Relaxed structures from a DFT study of the gas-phase oxidative addition Rh(Me-amd)(CO) + HF → RhH(Me-amd)F(CO); Me-amd: N,N'-dimethylacetamidinate

They can include metastable forms and fragments. Learned potentials proposed many of the starting structures.

A free molecule (5 C, 1 F, 10 H, 2 N, 1 O and 1 Rh atoms, singlet), relaxed in ωB97X-D3(BJ):
20
pbc="F F F"
Rh -0.258 -0.105 -1.766
C -1.773 1.406 0.661
H -1.53 1.78 1.67
H -2.634 0.717 0.752
H -2.097 2.268 0.058
N -0.633 0.784 0.039
C 0.253 0.014 0.667
C 0.4 -0.093 2.157
H 1.331 -0.607 2.424
H -0.446 -0.656 2.583
H 0.403 0.907 2.616
N 0.95 -0.66 -0.231
C 2.01 -1.61 0.003
H 2.223 -2.118 -0.947
H 2.938 -1.114 0.34
H 1.733 -2.378 0.746
C -1.53 0.616 -2.96
O -2.282 1.091 -3.667
F 0.406 -1.368 -3.093
H 0.536 1.125 -2.052

The reactants' complex (5 C, 1 F, 10 H, 2 N, 1 O and 1 Rh atoms, singlet), relaxed in ωB97X-D3(BJ):
20
pbc="F F F"
Rh 0.755 -1.875 0.33
C 0.616 0.218 -1.953
H 0.667 -0.55 -2.737
H -0.008 1.042 -2.337
H 1.637 0.596 -1.77
N 0.017 -0.372 -0.766
C -0.196 0.388 0.349
C -0.321 1.881 0.296
H 0.657 2.326 0.052
H -0.665 2.292 1.252
H -1.028 2.169 -0.496
N -0.238 -0.371 1.408
C -0.367 0.148 2.754
H 0.512 0.741 3.06
H -0.47 -0.693 3.453
H -1.267 0.776 2.86
C 1.503 -2.887 -1.022
O 1.961 -3.463 -1.901
F -2.309 -1.319 -1.594
H -1.456 -1.046 -1.238
